First-principles data

Ti10Pb4Sr11O35 (space group P1); the study of doping limits (r2SCAN, against HSE06's band edges); p-type Fermi-level pinning energy above the valence-band maximum 0.70 eV; n-type doping limit below the CBM 0.54 eV
BiYSeS2 (space group R3m); the study of doping limits (r2SCAN+rVV10, against HSE06's band edges); p-type Fermi-level pinning energy above the valence-band maximum 0.14 eV; n-type doping limit below the CBM 0.31 eV
TiO2 (space group C2/m); the study of doping limits (r2SCAN, against HSE06's band edges); p-type Fermi-level pinning energy above the valence-band maximum 1.62 eV
Ba2Cu2ZnO2Te2 (space group Cmce); the study of doping limits (r2SCAN, against HSE06's band edges); p-type Fermi-level pinning energy above the valence-band maximum -0.49 eV